Crystal; Symmetry; Case; Method; Remark; Result
orthorhombic intermetallic EuAu; Cmcm; -0.8% isotropic strain within the (001) plane; DFT-PBEsol; -; total magnetic moment per atom 3.56 μ_B/atom
trigonal Hg5ZnSe5Te; P3; -; PET-OMat-S (machine-learned potential); -; bulk modulus K 41 GPa
tetragonal intermetallic LaFe12; I4/mmm; -; DFT-r2SCAN; -; total magnetic moment per atom 2.35 μ_B/atom
hexagonal SnZnSeTe; P63mc; -; rev-vdW-DF2; -; theoretical VBM–CBM gap 0.50 eV
orthorhombic lithium ruthenium oxide (Li2RuO3); Immm; -; DFT-r2SCAN; -; "D(E) averaged from about 0.4 eV below to about 0.4 eV above EF 0.229 states/eV per atom; spin polarization P close to the Fermi level -76.12 %; largest local spin magnetic moment μ_spin 1.470 μB"
cubic zirconium nitride (Zr4N); Pm-3m; -; DFT-r2SCAN; -; "Poisson's ratio (Voigt–Reuss–Hill average) 0.274; longitudinal wave velocity of the polycrystalline aggregate 5.950 km/s; vt (polycrystal) 3.320 km/s; Debye temperature derived from elastic moduli 412.4 K"
KNaPH; P3m1; +3% uniaxial strain along [11-20], other dimensions held; HSEsol; -; "theoretical min. direct gap 1.950 eV; direction-averaged hole mass mh (harmonic mean) 0.966 m_0"
PuF3; P63/mmc; -; HISS; -; largest local spin magnetic moment μ_spin 4.468 μB
Rb2SeBr6; Fm-3m; on the lattice of Rb2SeCl6; PET-MAD-S 1.6 (machine-learned potential); -; "longitudinal wave velocity of the polycrystalline aggregate 3.450 km/s; vt (polycrystal) 1.788 km/s; Debye temperature derived from elastic moduli 195.2 K"
trigonal intermetallic Pt2AgCu2In; P3m1; -; SevenNet-0 (machine-learned potential); -; average volume per atom 16.0 Å^3/atom
AuSnBi; P-43m; -; DFT-PBEsol; -; theoretical VBM–CBM gap 0.00 eV
La5Sc3Sb8; R-3m; on the lattice of La5Y3Sb8; DFT-r2SCAN; -; "average nearest-neighbor distance 3.162 angstrom; Sc-site bond length averaged over the 6 nearest neighbours 3.105 angstrom"
HgZnSeTe; Pmn21; +0.5% uniaxial strain along [100]; DFT-HSE06; -; theoretical min. direct gap 0.581 eV
tetragonal magnesium zinc oxide (MgZnO2); I-42d; +1.5% isotropic strain within the (001) plane; DFT-PBEsol; without LO-TO splitting; highest Γ-point phonon frequency 536 1/cm
monoclinic strontium calcium phosphide (SrCaP4); C2; at p = 1 GPa; DFT-HSE06; doubtful: the k-mesh, or the interpolation on it, may be too coarse; D(E) averaged from about 0.2 eV below to about 0.2 eV above EF 0.164 states/eV per atom
orthorhombic lead cadmium tin selenide (PbCd2SnSe4); Pmmm; -; DFT-PBEsol; -; average volume per atom 24.8 Å^3/atom
trigonal rubidium rhenium fluoride (Rb2ReF6); P-3m1; -; DFT-HSE06; -; largest local spin magnetic moment μ_spin 1.526 μB
rhombohedral MgHg4S2Se3; R3m; -0.75% isotropic strain within the (0001) plane; SevenNet-0 (machine-learned potential); -; average volume per atom 28.2 Å^3/atom
monoclinic HfZrTiRuN4; P2/m; +3% isotropic strain within the (001) plane; PET-OMAD-S (machine-learned potential); -; average volume per atom 10.7 Å^3/atom
trigonal copper zinc oxide (CuZnO2); P3m1; -1% [1-100] uniaxial strain; DFT-r2SCAN; -; average volume per atom 11.6 Å^3/atom
hexagonal LiO; P63/mmc; -1.5% biaxial strain in the (10-10) plane; DFT-r2SCAN; doubtful; direction-averaged hole mass mh (harmonic mean) 2.293 m_0
tetragonal intermetallic FeRh2Al; P4/mmm; -; PBEsol+SOC; -; theoretical VBM–CBM gap 0.00 eV
monoclinic aluminum tantalum niobium oxide (Al2TaNbO8); Cm; -2% isotropic strain within the (100) plane; HSE06@PBE; -; theoretical VBM–CBM gap 5.80 eV
tetragonal Ag5FCl4; I4/mmm; -; PET-MAD-S 1.6+D3(BJ) (machine-learned potential); -; average volume per atom 21.0 Å^3/atom